DFT results

## neutral aqueous hydrolysis of Si(OSiH3)(OH)2–OSiH3 (a cluster mimicking SiO2) at the Si–O bond, A-type (associative) path, +1 explicit H2O, neat water
r²SCAN-D4/SMD//B3LYP-D4 results
remark: this method missed its lab check
maximum Gibbs energy rise from the reactants or any minimum to a later transition state at 25 °C: 100.4 kJ mol⁻¹
log₁₀(k_TST/s⁻¹) per bond (pure H₂O, 25 °C): -4.8

## amorphous Ga-Zn oxide (Ga:Zn = 1:1), O atom (bonded to 2 Ga and 2 Zn; 2.63 Å from the defect) at an O vacancy holding one H (charge -1; as H on metal; the missing O was bonded to 2 Ga and 2 Zn; nearest metals Ga at 1.7 Å, Zn at 2.1 Å, Ga at 2.3 Å, Zn at 2.4 Å and Zn at 2.8 Å)
LAK on r²SCAN geometries results
remark: such values missed their lab check; a learned potential made the glass; it may ionize in a larger cell; metals trap two of the electrons
¹⁷O quadrupole coupling C_Q (eQV_zz/h): 2.11 MHz

## monoclinic ZrO2, strontium–vacancy defect pair (Sr_Zr–V_O), charge -2, on the O site with 3 Zr at 2.05 to 2.16 Å, atom: Zr with 6 O at 2.09 to 2.38 Å, 2.0 Å from the defect
r²SCAN results
remark: the vacancy's electrons may be shared out unevenly
ground-state q_Bader(Zr): 2.02 e
Bader charge difference Δq of Zr (defective minus pristine crystal): -0.64 e

## reaction Al(acac)(CH3)* → Al(acac)* + CH3* on Al/Ru-terminated RuAl(110), acac: acetylacetonate
r²SCAN+rVV10//rev-vdW-DF2 results
remark: this method puts whole depositions too far uphill; the slab's lower magnetic state isn't used
ΔE_rxn (species adsorbed separately): 0.49 eV

## zircon-type ZrSiO4, fluorine–nitrogen defect pair (F_O–N_O), charge -1, spin 1/2, about Cs symmetry, nucleus: Zr with 7 O at 2.15 to 2.32 Å and 1 F at 2.26 Å, with the most spin
PBEsol on HSE06 geometries results
remark: hardly checked against measurements for such a metal; this charge is never the stable one; much of the isotropic part may be the PAW potential's error; the isotropic part is numerically unsure by about 3 MHz; the orbital term is left out, and may be large; the isotropic part lacks core polarization
⁹¹Zr Fermi contact term A_iso: 93.9 MHz

## baddeleyite-type HfO2, interstitial tungsten atom, N↑ − N↓ equivalent to 1 μB at q = +3 and 0 μB at q = +2
HSE06 results
remark: the host also self-traps holes; such energies were too low in their lab check
vertical photoluminescence energy for hole capture at charge +2: 2.29 eV
vertical optical transition energy for hole ionization at q = +3: 4.01 eV

## α-cristobalite SiO2(101) with 4.9 single silanols per nm², band of the rock of CH3 bonded to Si (mixed with the antisymmetric Si-C stretch of CH3 bonded to Si; the 2nd highest in wavenumber of 3 such; 2 modes per cell) at the reacting site before the step O-SiMe3* + WF6 → O-WF5* + SiMe3F (earlier: SiMe3(NMe2) binds at O-H and loses NMe2 as HNMe2), 1.6 nm² cell
r²SCAN+rVV10 results
remark: not checked against measurements
absolute IR intensity A per cell (E-field perpendicular to the surface): 0.3 km/mol

## Si(100)-(2×1), with one Cl on each dimer atom, one impact of a neutral 50 eV Ar atom, incident at 30° from the normal, on a line that passes 1.19 Å from Cl 1.9 Å above the top and 1.03 Å from Si 1.2 Å below the top, slab at 0 K
r²SCAN results
remark: not checked against measurements; one trajectory, not a mean
residual energy change ΔE (relaxed slab and departed species at rest minus unperturbed slab and free projectile): 7.07 eV

## the gas-phase abstraction HfCl4 + GeH3 → HfCl3 + GeH3Cl
PW6B95-D3(BJ)//ωB97X-D3(BJ) results
remark: the same calculation in ωB97M-V missed its lab check on activation energies; the saddle lies below the separated products; a lower saddle may exist; strong spin-orbit coupling is left out
ΔH‡(298 K) relative to separated reactants on the doublet surface: 64.0 kJ mol⁻¹

## Sn at the coincidence interface of Rh(111) with β-Si3N4(0001), substituting for Rh 0.9 Å from the interface plane, one solute atom per 1.56 nm², matched at 25:3 surface cells, rotated by 30°, Si3N4 strained by 2% and 2%
r²SCAN results
remark: not checked against measurements; an idealized interface, with no sites tried inside the Si3N4
ΔE_seg (bulk Rh substitutional reference, negative = exothermic segregation): -0.52 eV

## gas-phase ligand exchange Ti(N(CH3)2)2Cl2 + BH3 → TiH(N(CH3)2)Cl2 + BH2N(CH3)2
ωB97X-D3(BJ) results
r_Ti–H (new bond in product 1): 1.67 Å
Mayer's bond order for the new titanium-hydrogen bond in the first-listed product: 0.95
Ti Hirshfeld charge (first product): 0.43 e
d(B–N) of the new bond in the second product: 1.39 Å
MBO of the newly formed B–N bond in product 2: 1.45
Hirshfeld (stockholder) charge on the second product's B atom: 0.10 e

## hexagonal La2O3 (P-3m1), interstitial O, net spin 0 μB at charge 0 and 1 μB at charge -1, in a metastable form at charge -1
HISS results
remark: one charge is never the lowest (negative U); such values missed their lab check
reorganisation energy λ for q = 0, starting at the q = -1 equilibrium geometry: 1.08 eV
Huang-Rhys parameter for charge state 0, from the relaxed geometry of charge state -1: 31
ħω_eff, charge state q = 0, along the 0/-1 configuration coordinate: 30 meV
ħω_eff, charge state q = -1, along the 0/-1 configuration coordinate: 28 meV